Simulation summary

Crystal & Space group & System & Method & Calculated smallest direct gap [eV] \\
\hline
Ga$_3$AlP$_2$N$_2$ & Amm2 & - & r²SCAN0 & 1.329 \\
CuInSiS$_4$ & I$\bar{4}$ & (001) plane strained biaxially by -1% & TASK & 2.432 \\
ZrTiPt$_2$Si$_2$ & P$\bar{4}$m2 & (001) plane strained biaxially by -3% & DFT-LDA & 0.980 \\
Ge$_2$O$_8$SnTi & Imm2 & using the HfSnGe$_2$O$_8$ cell parameters & hybrid DFT (HSE06) & 3.088 \\